Computed values

a-SiO2 (4.1 OH/nm²), reaction iPrOH → OiPr* + H* (by O-H scission, opening one of the surface's Si-O bonds; iPrOH = isopropanol), 1.45 nm² surface unit cell; r2SCAN+rVV10 (remark: not checked against measurements; one patch of a glass that a learned potential made; the slab has a lower form); reaction energy with the products still adsorbed, referenced to the separated reactants: -0.89 eV
reaction SiH2OCH(CH2N(CH3)2)(CH3)* → SiHOCH(CH2N(CH3)2)(CH3)* + H* on Ni/Si-terminated NiSi(010) (axes b < a < c); r2SCAN+rVV10//rev-vdW-DF2 (remark: not checked against measurements); reaction energy relative to isolated adsorbed species, without coadsorbate interactions: -0.48 eV
the reaction Ta(NH2)I2* → Ta(NH)I2* + H* on N-terminated ε-TaN(10-11); r2SCAN+rVV10//rev-vdW-DF2 (remark: this method puts whole depositions too far uphill); reaction energy relative to isolated adsorbed species, without coadsorbate interactions: -1.59 eV
organosilica glass (SiCOH) with Si:CH3 = 3:1 (model composition Si30C10O55H30), reaction Si-CH3 + HCl → Si-Cl + CH4 of one molecule with one Si-CH3 bond, one bond chosen for a low TS, 1.84 Å long, coordination 3 O + 1 C at the attacked Si and 3 H + 1 Si at the leaving C, angles to the bond at that C 110°, 111°, 112°; r2SCAN on r2SCAN+rVV10 geometries (remark: the same calculation in r2SCAN+rVV10 missed its lab check on reaction energies; the glass is a bond-switching model); energy of reaction (referenced to the free gas and pristine glass, with the byproduct desorbed to the gas phase, negative when favorable): -1.03 eV
elementary step Cu(P(CH3)3)(ads) → Cu(ads) + P(CH3)3(ads) on the Cu(111) surface; r2SCAN+rVV10//rev-vdW-DF2 (remark: this method puts whole depositions too far uphill); reaction energy relative to isolated adsorbed species, without coadsorbate interactions: 0.14 eV
Si3H8(a) + I(a) → SiH3SiH2SiH2(a) + HI(a) on tetragonal MoSi2(112) (Si-terminated); rev-vdW-DF2 (remark: not checked against measurements); reaction energy relative to isolated adsorbed species, without coadsorbate interactions: 0.62 eV
SiI* dissociation to I* and Si* on the Mo(321) surface; r2SCAN+rVV10//rev-vdW-DF2 (remark: not checked against measurements); reaction energy relative to isolated adsorbed species, without coadsorbate interactions: -2.47 eV
GaF3(01-12), fivefold site, ligand transfer F* + SiHCl(CH3)2 → Cl* + SiHF(CH3)2, which hands Cl to a top Ga atom (originally bonded to 5 F), surface unit cell of 2.01 nm²; rev-vdW-DF2//r2SCAN+rVV10 (remark: not checked against measurements; the ligand ends on another atom); reaction energy from the separated reactants to the separated products: -0.60 eV; desorption energy (E_des) of the gas-phase product: 0.54 eV
the reaction CoCl2* → CoCl* + Cl* on Co/Si-terminated CoSi2(110); RPBE//rev-vdW-DF2 (remark: this method puts whole depositions too far uphill); reaction energy relative to isolated adsorbed species, without coadsorbate interactions: -0.76 eV
CH3C(O)2CHC(CH3)O(ad) → acac(ad) + O(ad) on rhodium (111), acac: acetylacetonate; optB88-vdW//rev-vdW-DF2 (remark: not checked against measurements); reaction energy relative to isolated adsorbed species, without coadsorbate interactions: -0.87 eV
the reaction Al(C2H5)3Cl* + Ti(N(CH3)2)2Cl* → Ti(N(CH3)2)2(C2H5)Cl* + Al(C2H5)2Cl* on Al-terminated γ-TiAl(110); optB88-vdW//rev-vdW-DF2 (remark: this method puts whole depositions too far uphill); reaction energy relative to isolated adsorbed species, without coadsorbate interactions: -0.24 eV
elementary step CCCCHO* + O* → CCCCO* + OH* on Ru(10-11); r2SCAN+rVV10//rev-vdW-DF2 (remark: not checked against measurements); reaction energy relative to isolated adsorbed species, without coadsorbate interactions: 0.72 eV
the reaction CH3I* → CH3* + I* on N/Ti-terminated TiN(100); optB88-vdW//rev-vdW-DF2 (remark: not checked against measurements); reaction energy relative to isolated adsorbed species, without coadsorbate interactions: -1.46 eV
Pt(CH3)2* + H* → Pt(CH3)* + CH4* on the Si-terminated PtSi(011) surface (b < a < c); r2SCAN+rVV10//rev-vdW-DF2 (remark: this method puts whole depositions too far uphill; a pose with a barely broken bond is lower); reaction energy relative to isolated adsorbed species, without coadsorbate interactions: 0.41 eV
dissociation of adsorbed Al(CH3) into Al* and CH3* on Al/Co-terminated CoAl(110); RPBE//rev-vdW-DF2 (remark: this method puts whole depositions too far uphill); reaction energy relative to isolated adsorbed species, without coadsorbate interactions: 0.96 eV
the reaction CpH* → (Cp)* + H* on Si-terminated ZrSi2(021) (axes c < a < b); RPBE//rev-vdW-DF2 (remark: not checked against measurements); reaction energy relative to isolated adsorbed species, without coadsorbate interactions: -0.11 eV
reaction AlCl* → Al* + Cl* on Al-terminated θ-CuAl2(001); RPBE//rev-vdW-DF2 (remark: this method puts whole depositions too far uphill); reaction energy relative to isolated adsorbed species, without coadsorbate interactions: -0.35 eV
non-crystalline Al2SiO5, reaction Si-O + NH3 → Si-NH2 + H-O of one molecule with one Si-O bond, at a representative 1.57 Å Si–O bond, attacked Si coordinated by 4 O, leaving O by 1 Si and 1 Al, Si–O–Al angle 162°; r2SCAN on r2SCAN+rVV10 geometries (remark: the same calculation in r2SCAN+rVV10 missed its lab check on reaction energies; a learned potential made the glass; other bonds change too; the search is unsure in glasses with a metal; the attacked bond doesn't fully break); ΔEr with respect to the isolated gas molecule and the empty glass host (exothermic if < 0): 1.18 eV
elementary step CH3CH2C(O)CCHCHCH* + O* → CH3CH2C(O)CCHCHC* + OH* on Co(0001); r2SCAN+rVV10//rev-vdW-DF2 (remark: not checked against measurements; its magnetic state may differ from rev-vdW-DF2's); reaction energy relative to isolated adsorbed species, without coadsorbate interactions: 0.08 eV
the reaction CNCNC* → CNC* + CN* on Ni(111); rev-vdW-DF2 (remark: not checked against measurements); reaction energy relative to isolated adsorbed species, without coadsorbate interactions: -0.11 eV
2×1-reconstructed clean Si(001), reaction SnCl2(g) → SnCl2* (addition to dangling bonds; the Sn atom bridges the two sites) at the two atoms of one dimer (bare Si and bare Si), surface cell area 2.36 nm²; r2SCAN+rVV10 (remark: not checked against measurements; other bonds change too); E(product) − E(separated reactants): -2.34 eV
iodine transfer from adsorbed SiIN(CH3)2 to the Si-terminated HfSi(210) surface (b < c < a setting) to form adsorbed SiN(CH3)2; RPBE//rev-vdW-DF2 (remark: not checked against measurements); reaction energy relative to isolated adsorbed species, without coadsorbate interactions: -0.28 eV
otherwise clean 2×1 surface of fully strained Si0.5Ge0.5(001) on Si, in-plane strain −2.0%, reaction Cl* + H* → HCl(g) (recombinative desorption) at neighbouring atoms of two dimers in one row (Si-Cl and Ge-H), surface cell area 2.36 nm²; rev-vdW-DF2//r2SCAN+rVV10 (remark: not checked against measurements; one random arrangement of the alloy); reaction energy to the separated products: 1.85 eV; reaction energy ΔE before by-product desorption, products adsorbed: 1.48 eV; E_des of the gaseous product: 0.37 eV
surface reaction Zn(C2H5)Cl_ads → Zn(C2H5)_ads + Cl_ads on single-crystal Ir(111); RPBE//rev-vdW-DF2 (remark: this method puts whole depositions too far uphill; a bond is so stretched that an adsorbate may be little more than its pieces); reaction energy relative to isolated adsorbed species, without coadsorbate interactions: -0.14 eV
amorphous Si3N4 with 4.3 F and 4.3 NH per nm², etch step (*N)SiF3 + FNO(g) → *N(NO) + SiF4(g) (FNO breaking the last Si-N back bond; once the site has reacted with 2 HF), at the Si that starts bonded to F at 1.57, F at 1.58, F at 1.58 and N at 1.67 Å, whose 1.67 Å bond breaks, 1.16 nm² cell; RPBE//r2SCAN+rVV10 (remark: not checked against measurements; its edge-sharing tetrahedra may be unusually reactive; one patch of a glass that a learned potential made; one site of one small amorphous model; the surface is metastable, as it has a lower form); reaction energy from separated reactants to separated products: -0.83 eV; reaction energy from separated reactants to adsorbed products: -0.72 eV; desorption energy of the gas-phase product: -0.11 eV
reaction Al(C2H5)(Cp)* → Al(C2H5)* + (Cp)* on Al/Rh-terminated RhAl(110); rev-vdW-DF2 (remark: this method puts whole depositions too far uphill); reaction energy relative to isolated adsorbed species, without coadsorbate interactions: 0.03 eV
*SiHCl3 → *SiHCl2 + *Cl on Mo3Si(110) (Si-terminated); optB88-vdW//rev-vdW-DF2 (remark: not checked against measurements); reaction energy relative to isolated adsorbed species, without coadsorbate interactions: -0.89 eV
amorphous Al2O3 with 7.2 OH per nm², reaction O-H* + MoCl5 → O-MoCl4* + HCl at a full inhibitor layer of hexanethiol (bound by HexSH + OH* → C6H13S* + H2O; 4.5 per nm²), 1.11 nm² cell; rev-vdW-DF2//r2SCAN+rVV10 (remark: not checked against measurements; one patch of a glass that a learned potential made; the slab has a lower form); reaction energy from the separated reactants to the separated products: 0.51 eV
elementary step W((CH3)3CN)(ads) → W(ads) + (CH3)3CN(ads) on the W(110) surface; optB88-vdW//rev-vdW-DF2 (remark: this method puts whole depositions too far uphill; a bond is so stretched that an adsorbate may be little more than its pieces; a ligand is bound by another atom than usual); reaction energy relative to isolated adsorbed species, without coadsorbate interactions: -0.19 eV
4H-SiC(0001), with one OH on each top Si atom, reaction O-H* + MoO2Cl2 → O-MoOCl2(OH)*, 0.98 nm² cell; HSE06-D3(BJ)//r2SCAN+rVV10 (remark: not checked against measurements; on the hexagonally stacked one of this polytype's two terraces); reaction energy with the products still adsorbed, referenced to the separated reactants: -0.31 eV
amorphous SiO2 with one OH group to six Si (modelled as Si36O75H6), reaction Si-O + HCl → Si-Cl + H-O of one molecule with one Si-O bond, at one 1.59 Å bond picked as typical, with the attacked Si bonded to 4 O, and the leaving O to 2 Si at an angle of 172° to the bond; PBE0-D3(BJ) on r2SCAN+rVV10 geometries (remark: the same calculation in r2SCAN+rVV10 missed its lab check on reaction energies; the glass is a bond-switching model; the attacked bond doesn't fully break); ΔEr with respect to the isolated gas molecule and the empty glass host (exothermic if < 0): 1.13 eV
the reaction Al(C2H5)(CH3O)* → Al(CH3O)* + C2H5* on Al-terminated Al3Ta(110); RPBE//rev-vdW-DF2 (remark: this method puts whole depositions too far uphill); reaction energy relative to isolated adsorbed species, without coadsorbate interactions: 0.86 eV